optB88-vdW//rev-vdW-DF2 run on *SiH2 → *SiH + *H over Ru(10-15) (remark: not checked against measurements) finished: reaction energy at infinite separation of the adsorbed species = -0.93 eV
ωB97M-V//r2SCAN+rVV10 run on otherwise H-covered (11-20) surface of 4H-SiC, reaction Br* + H* → HBr(g) (recombinative desorption) at two bonded surface atoms (Si-Br and C-H), 1.07 nm² supercell (remark: not checked against measurements) finished: energy change of reaction, final state = separated products = 4.12 eV, surface reaction energy excluding product desorption = 3.72 eV, product desorption energy = 0.40 eV
optB88-vdW//r2SCAN+rVV10 run on a-SiO2 (4.1 OH/nm²), reaction O-H* + TaCl5 → O-TaCl4* + HCl, surface cell area 1.45 nm² (remark: not checked against measurements; one patch of a glass that a learned potential made; the slab has a lower form) finished: reaction energy from the separated reactants to the adsorbed products = -1.12 eV, overall reaction energy, separated reactants to separated products = -0.89 eV, by-product desorption energy = 0.23 eV
r2SCAN+rVV10//rev-vdW-DF2 run on the reaction Zn(C2H5)* + IrF6* → Zn(C2H5)F* + IrF5* on Ir(111) (remark: this method puts whole depositions too far uphill) finished: reaction energy at infinite separation of the adsorbed species = -1.09 eV
rev-vdW-DF2//r2SCAN+rVV10 run on clean Cu(111), reaction HfCp2Me2 → Hf(C5H5)2Me* + Me* (HfCp2Me2 = bis(cyclopentadienyl)dimethylhafnium), surface cell area 0.88 nm² (remark: not checked against measurements) finished: reaction energy from the separated reactants to the adsorbed products = -0.49 eV
optB88-vdW//rev-vdW-DF2 run on *SiH2 → *SiH + *H over Mo(110) (remark: not checked against measurements) finished: reaction energy at infinite separation of the adsorbed species = -0.39 eV
optB88-vdW//rev-vdW-DF2 run on surface reaction H2O(ads) + I(ads) → HI(ads) + OH(ads) on Al/Ir-terminated IrAl(110) (remark: not checked against measurements) finished: reaction energy at infinite separation of the adsorbed species = 1.14 eV
optB88-vdW//rev-vdW-DF2 run on HBr* dissociation to Br* and H* on the Si-terminated NbSi2(10-12) surface (remark: not checked against measurements) finished: reaction energy at infinite separation of the adsorbed species = -1.72 eV